DFT results

compound	method	remark	result
RbNdSe$_{2}$(10-14) [R-3m]/germanium telluride (110) [Fm-3m] stack, fit 2	r²SCAN+rVV10	-	work of separation 0.424 J m⁻²; minimum atom–atom distance between film and substrate 2.84 angstrom; interfacial dipole shift -1.21 eV
Ti$_{4}$O$_{5}$(100) [I4/m]/hafnium silicate (100) [I4$_{1}$/amd] stack	r²SCAN+rVV10	this method failed a lab check: work of separation	work of separation 1.22 J m⁻²
ruthenium(10-11) [P6$_{3}$/mmc]/nickel monosilicide (111) [Pnma] stack, fit 2	r²SCAN+rVV10	-	work of separation 4.95 J m⁻²; minimum atom–atom distance between film and substrate 2.31 angstrom; work function of Ru minus that of NiSi 0.251 eV
neodymium oxychloride (001) [P4/nmm]/barium oxide (100) [Fm-3m] stack	r²SCAN+rVV10	-	work of separation 0.331 J m⁻²; minimum atom–atom distance between film and substrate 3.35 angstrom; interfacial dipole shift 0.253 eV
molybdenum dioxide (100) [P4$_{2}$/mnm]/Mg$_{2}$NF(100) [I4$_{1}$/amd] stack	r²SCAN+rVV10	this method failed a lab check: work of separation	work of separation 1.14 J m⁻²
Im-3m Na(110) on P6422 TaSi2(0001)	r²SCAN+rVV10	-	work of separation 1.13 J m⁻²; minimum atom–atom distance between film and substrate 2.86 angstrom; work function of Na minus that of TaSi$_{2}$ -1.31 eV
silver(001) on a zinc metatitanate (10−14) substrate	r²SCAN+rVV10	this method failed a lab check: a work of adhesion's change between two substrates	work of separation 0.810 J m⁻²; work of adhesion (lesser of the work of separation and twice the metal surface energy) 0.809 J m⁻²; contact angle θ 112 °
V$_{2}$GaC(0001) [P6$_{3}$/mmc]/BaAg$_{2}$(011) [Imma] stack	r²SCAN+rVV10	-	work of separation 2.13 J m⁻²; minimum atom–atom distance between film and substrate 2.68 angstrom; work function of V$_{2}$GaC minus that of BaAg$_{2}$ 2.61 eV